DFT results

LC-ωPBE-D3(BJ)/SMD//B3LYP-D4 run on the aqueous cleavage of the Ge-O bond of Ge(SiH3)3-OH (a cluster model of SiGe) by water, 3 further explicit waters, in pure water, direct path with no adduct (remark: this method missed its lab check) finished: Δ‡G at 25 °C (greatest increase from the reactants or any preceding local minimum) = 108.3 kJ mol⁻¹, log₁₀(k_TST/s⁻¹) per bond (pure H₂O, 25 °C) = -6.2
PBEsol on HSE06 geometries run on β-gallium oxide, (Zr_Ga–Li_Ga) defect complex, charge 0, spin 1/2, on the Ga site with 4 O at a mean 1.84 Å and the Ga site with 6 O at a mean 2.00 Å, about C1 symmetry, nucleus: Ga with 6 O at 1.92 to 2.07 Å, 2.0 Å from the atom with the most spin (remark: the sign means little, as η is near 1) finished: CQ(⁶⁹Ga) = 9.69 MHz
B3LYP-D4/C-PCM run on third intermediate in the aqueous cleavage of the Ge-O bond of GeF3-OSi(OH)3 (a cluster model of a silicate of Ge) by HF, 3 further explicit waters, etchant at 1 mol/L, associative path; at this point: adduct finished: d(Ge–O) for the bond to the leaving group = 1.969 Å
r2SCAN+rVV10 on rev-vdW-DF2 geometries run on clean copper (110) surface, ordered monolayer of the amine C18H39N (R-NH2 → RNH2*, R = octadecyl) (remark: not checked against measurements; a thicker slab binds a little more weakly; a small difference, which magnifies errors) finished: reaction energy per additional molecule as coverage goes from 3.72 to 4.46 nm⁻² (negative if favourable) = -2.5 eV, reaction energy per additional molecule as coverage goes from 4.46 to 5.58 nm⁻² (negative if favourable) = -1.7 eV
r2SCAN + T-matrix and Boltzmann transport run on 4H-SiC (P63mc), Ta on C's site, 4H polytype, quasi-cubic (k) C site, charge +2, 1 unpaired electron, Ta relaxed off the site, no free-carrier scattering, averaged over directions (remark: this method missed its lab check on dopants that give free carriers; the defect's scattering is probably a little low; leaves out scattering by the defect's spin or reorientation) finished: κL at 300 K with 1 × 10¹⁷ defects/cm³ = 423 W/(m·K), phonon heat conductivity for 1 × 10¹⁸ defects per cubic centimetre at 300 K = 382 W/(m·K), phonon contribution to the thermal conductivity at 300 K with 1 × 10¹⁹ defects per cm³ = 248 W/(m·K), kph (300 K, defect conc. 1e20 cm⁻³) = 93.8 W/(m·K)
harmonic transition-state theory on r2SCAN+rVV10//rev-vdW-DF2 run on H-H bond scission in adsorbed H₂ to give 2 H* on Rh(211) precovered by 7.5 O nm⁻², 1.07 nm² cell (remark: the same calculation in rev-vdW-DF2 missed its lab check on clean surfaces' barriers; any barrier to entering the layer is left out; the slab's lower magnetic state isn't used) finished: log10 of the reactive sticking coefficient at 300 °C, neglecting site blocking by the layer = 0.0
DFT (PBEsol) run on C diffusion along the Σ11 (332)[1-10] symmetric tilt grain boundary in bcc Mo (remark: the same calculation in r2SCAN missed its lab check) finished: energy of C in the substitutional position above its ground-state configuration there = 2.16 eV, energy difference between interstitial C and the most stable state of C there = 0.00 eV
r2SCAN meta-GGA run on extra Sr atom in OSG (SiCOH) with a CH3:Si ratio of 1:3, charge +1, mean over cells' lowest sites (remark: the glass is a bond-switching model) finished: net atomic charge of Sr from Bader analysis = 1.55 e, total magnetisation = 1 Bohr magnetons
r2SCAN+rVV10 run on GaN(101̄0) surface with one NH₂ bonded to each topmost Ga atom and one H to each topmost N atom, reaction N-GaMe2* + NH3 + NH3 → N-GaMe(NH2)* + CH4 + NH3 (co-reactant's ligand exchange; following N-H* + GaMe3 → N-GaMe2* + CH4; the grafted Ga is bonded to one N and one NH2 of the surface), 0.99 nm² cell (remark: charges from the smooth valence density) finished: q_Bader(reacting Ga) at the TS = 1.51 e, q_Bader(reacting C) at the TS = -0.45 e
transition-state theory on PBEsol with r2SCAN+rVV10's prefactor run on a single Zr adatom at an A step (with a square microfacet) of Ir(111) (remark: the same calculation in r2SCAN+rVV10 missed its lab check on barriers) finished: k_terrace per path for hopping (T = 25 °C) = 520000 s⁻¹, k_terrace per path for hopping (T = 100 °C) = 1.2e+07 s⁻¹, k_terrace per path for hopping (T = 250 °C) = 4e+08 s⁻¹, k_terrace per path for hopping (T = 400 °C) = 2.8e+09 s⁻¹
r2SCAN+rVV10 run on Si0.5Ge0.5(100)-(2×1), with one H on each dimer atom, etch step (*Si)GeH3 + *Ge-H → *Si + *Ge + GeH4(g) (GeH4 leaving, with a neighbour's H; once the site has reacted with 2 H2), at the Ge that starts bonded to H at 1.53, H at 1.53, H at 1.54 and Si at 2.40 Å, whose 2.40 Å bond breaks, 1.22 nm² cell (remark: may include the relief of strain in an etched pit; one random arrangement of the alloy) finished: ΔZPE of reaction to the separated products = -0.07 eV
r2SCAN+rVV10 run on wurtzite ZnO with Cd on 8.33% of the cation sites, (0001) film at -3% biaxial strain, one quasi-random Zn44Cd4O48 cell (remark: not checked against measurements) finished: static dielectric constant perpendicular to c at fixed strain = 8.75, clamped static relative permittivity along the c axis = 9.29
r2SCAN+rVV10 run on (In, Nb) co-doped CaTiO₃ perovskite (1 In and 1 Nb on Ti sites per 8 f.u.), lowest arrangement found, stress-free, space group P1 (remark: not checked against measurements) finished: calculated energy gap = 2.55 eV
PW6B95-D3(BJ)//ωB97X-D3(BJ) run on reactant complex for gas-phase abstraction from Al(C₂H₅)₃ by atomic bromine to give Al(CH₃CH)(C₂H₅)₂ and HBr, doublet (remark: not checked against measurements) finished: H − H(separated reactants) at 298 K = -182.4 kJ mol⁻¹
DD-PBE0 on HSE06 geometries run on hexagonal lanthanum oxide, (Hᵢ–Y_La) defect complex, charge 0, spin 1/2, about Cs symmetry, nucleus: La with 7 O at 2.36 to 2.76 Å, 4.81 Å from the atom with the most spin, mean of 2 alike (remark: this charge is never the stable one; the isotropic part lacks core polarization) finished: isotropic hyperfine constant a_iso of ¹³⁹La = 23.7 MHz, ¹³⁹La dipolar hyperfine term A_dip (A∥ = A_iso + 2A_dip) = 3.73 MHz
DD-r2SCAN run on silicon (Si), (S_Si–Ge_Si) defect complex, net spin 0 μB at charge +2 and 1 μB at charge +1 (remark: such values missed their lab check) finished: vertical emission energy for radiative electron capture at charge state +2 = 0.64 eV, vertical absorption energy for exciting an electron from the defect at charge +1 to the conduction band = 0.90 eV, vertical emission energy for recombination of a valence band hole with the defect in charge state +1 = 0.25 eV, vertical optical ionization energy, hole to the valence band, initial charge state +2 = 0.51 eV
LAK on r2SCAN+rVV10 geometries run on 2H-MoS2 (P63/mmc) with I on 6.25% of the S sites (2.3×10²¹ cm⁻³), bulk layered crystal, periodic array of neutral dopants, at the undoped r2SCAN+rVV10 lattice, no spin-orbit coupling (remark: the same calculation in HSE06 missed its lab check) finished: calculated doping-induced band gap change between the host-like band edges = -0.205 eV
r2SCAN+rVV10 run on OH-terminated α-Al₂O₃(0001) with 15.3 bridging OH nm⁻², band of the bend of CH bonded to two C and Ru (mixed with the C-C stretch of CH bonded to two C and Ru; umbrella of CH3 bonded to C; the highest in wavenumber of 5 such; 2 modes per cell) at the reacting site after the step O-H* + Ru(EtCp)2 → O-Ru(EtCp)* + EtCpH, 1.4 nm² cell (remark: not checked against measurements; the product may have lower forms) finished: infrared intensity per cell for polarization perpendicular to the surface = 0.4 km/mol
r2SCAN meta-GGA run on amorphous In-Ga-Zn oxide (In:Ga:Zn = 3:1:2), O atom (bonded to 2 In, 1 Ga and 1 Zn; 3.99 Å from the defect) at interstitial H (charge +1; as a hydroxyl; nearest metals Zn at 2.4 Å, In at 2.5 Å, Zn at 2.7 Å, In at 2.8 Å and Ga at 2.8 Å) (remark: not checked against measurements; a learned potential made the glass; without the cell's charged background, about 0.2 eV higher per unit of positive charge; with the core hole its sign may differ) finished: initial-state O 1s core-level shift (CLS) from the mean O binding energy in the defect-free film = 0.12 eV, defect-induced initial-state shift in the O 1s binding energy of the same atom = -0.01 eV
r2SCAN meta-GGA run on amorphous In-Ga-Zn oxide (In:Ga:Zn = 1:3:6), Ga atom (bonded to 4 O; 3.95 Å from the defect) at interstitial H (charge -1; as H on metal; nearest metals Zn at 1.7 Å, Ga at 1.9 Å, Zn at 2.1 Å, Ga at 2.4 Å and Zn at 2.9 Å) (remark: not checked against measurements; a learned potential made the glass; usually not the lowest form at this charge; without the cell's charged background, about 0.2 eV higher per unit of positive charge; with the core hole its sign may differ) finished: initial-state Ga 1s core-level shift (CLS) from the mean Ga binding energy in the defect-free film = 0.35 eV, defect-induced initial-state shift in the Ga 1s binding energy of the same atom = -0.30 eV
PBEsol with spin-orbit coupling run on SnS-type single-layer SnSiSSe (top sublayer Si + S, bottom sublayer Sn + Se), relaxed from a polar start (remark: not checked against measurements; another form is lower than the polar one) finished: valence-band maximum (VBM) at Γ vs. vacuum above the slab = -5.392 eV, Y-valley conduction band edge Ec relative to the vacuum level on the upper side = -4.820 eV
HSE06+rVV10 on r2SCAN+rVV10 geometries run on single Pb atom on unsupported 1H-phase MoSe₂ monolayer with one Mo atom removed (remark: the same calculation in r2SCAN+rVV10 missed its lab check) finished: depth of the deepest binding site below the free-atom energy (positive if bound) = 4.58 eV, energy at the top of the pass-through barrier, relative to the atom far from the sheet = -2.98 eV, energy at the most stable site relative to an adatom on the pristine sheet = -3.50 eV, transition-state energy for passing through the sheet, relative to an adatom on the pristine sheet = -1.91 eV
r2SCAN with semicore states run on amorphous oxide with a metal composition of In:Ga:Zn = 4:1:1, O atom (bonded to 2 In and 1 Ga at 1.81 to 2.22 Å), defect-free, quenched sample 5 (remark: such values missed their lab check; a learned potential made the glass) finished: C_Q (e²qQ/h) of ¹⁷O = 4.43 MHz
HISS run on gallium phosphide (GaP), Ge_P center, net spin 1 μB at charge 0 and 0 μB at charge -1 (remark: this method missed its lab check) finished: (0/-) defect level above the top of the valence band = 0.38 eV, (0/-) defect level below the bottom of the conduction band = 2.16 eV; vs observed: GaP (zincblende, F-43m): defect level above the valence band = 0.265 eV (for Ge, shallow acceptor, P site), defect level above the valence band = 0.265 eV (for Ge, acceptor, P site)
DD-r2SCAN + one-dimensional multiphonon theory with HSE06 coupling run on rutile titanium dioxide, Pt_Ti center, net spin 1 μB at charge -1 and 0 μB at charge -2 (remark: the spin is unsure; depends on the cell's size; such values missed their lab check badly, and real capture can be far faster) finished: electron capture cross section by direct multiphonon emission at 300 K for the defect in charge state -1 = 1.3e-16 cm²
harmonic transition-state theory on rev-vdW-DF2 run on reaction Al(CH3)2(Cp)* → Al(CH3)2* + (Cp)* on Al-terminated Ni2Al3(10-11) (remark: this method missed its lab check on barriers) finished: base-10 logarithm of the per-site reverse rate constant in s⁻¹ at 300 °C and unit coverages = 8.5, reactive sticking coefficient at 300 °C (log10) = 0.0
harmonic transition-state theory on r2SCAN+rVV10//rev-vdW-DF2 run on Al(C₂H₅)₃* dissociation to Al(C₂H₅)₂* and C₂H₅* on the Al-terminated θ-CuAl₂(001) surface at a precoverage of 6.2 C₂H₅ nm⁻², 1.46 nm² cell (remark: the same calculation in rev-vdW-DF2 missed its lab check on clean surfaces' barriers; the layer has a lower arrangement that the search missed; the surface itself rearranges; the layer rearranges into a higher form than its reference, and a lower one may exist; may be too fast, as any rise to the separated fragments isn't counted) finished: log10 of the reactive sticking coefficient at 300 °C, neglecting site blocking by the layer = -19.4
r2SCAN+rVV10//rev-vdW-DF2 run on reaction AlH3(N(CH3)3)* → AlH3* + N(CH3)3* on Al/Ni-terminated NiAl(110) precovered with 2.1 PF3 per nm², 0.94 nm² cell (remark: the same calculation in rev-vdW-DF2 missed its lab check on clean surfaces' barriers; only an estimate, as no saddle converged) finished: activation energy from the adsorbed reactant = 0.94 eV, Ea,app (from the gas-phase reactant) = -1.55 eV
r2SCAN-D4/SMD//B3LYP-D4 run on Si(OH)F₂–OSiH₃ + H2O (aqueous Si–O cleavage, SiO₂ cluster model), no further explicit waters, etchant at 1 mol/L, associative path (remark: this method missed its lab check) finished: Δ‡G at 25 °C (greatest increase from the reactants or any preceding local minimum) = 112.5 kJ mol⁻¹, log₁₀(k_TST/s⁻¹) per bond (pure H₂O, 25 °C) = -6.9
DD-PBE0 on HSE06 geometries run on sinoite (disilicon dinitride oxide), Co_Si center, charge -1, spin 2, about C1 symmetry finished: summed spin population Σρ(Co) = 3.14 electrons, summed spin population Σρ(N) = 0.59 electrons, summed spin population Σρ(O) = 0.19 electrons, summed spin population Σρ(Si) = 0.08 electrons
DD-PBE0 on HSE06 geometries run on rutile SnO2 (P42/mnm), Ni on Sn's site, charge -2, spin 1, about D2h symmetry, nucleus: Sn with 6 O at 1.99 to 2.09 Å, 3.67 Å from the atom with the most spin, mean of 4 alike finished: net spin within the atom's Voronoi cell = 0.002 electrons
PBE0-D3(BJ)/SMD//B3LYP-D4 run on the aqueous cleavage of the Si-Si bond of SiH(SiH3)2-SiH3 (a cluster model of silicon) by HF, 6 further explicit waters, etchant at 1 mol/L, an alternative to the lowest path found, associative path (remark: this method missed its lab check) finished: Δ‡G at 25 °C (greatest increase from the reactants or any preceding local minimum) = 131.5 kJ mol⁻¹